Computed values

Q: What does r²SCAN give for an O atom (bonded to 2 In, 1 Ga and 1 Zn; 3.19 Å from the defect) at an O vacancy (charge 0; the missing O was bonded to 1 Ga and 2 Zn; nearest metals Ga at 1.4 Å, Zn at 1.8 Å, Ga at 2.9 Å, Zn at 3.1 Å and Ga at 3.8 Å) in a-InGaZnO<sub>4</sub> (low density, 5.53 g/cc) (remark: not checked against measurements; a learned potential made the glass; with the core hole its sign may differ)?
A: The initial-state O 1s binding-energy shift (relative to its element's mean in the defect-free film) is 0.18 eV and the initial-state O 1s binding-energy shift (relative to the same atom without the defect) is -0.05 eV.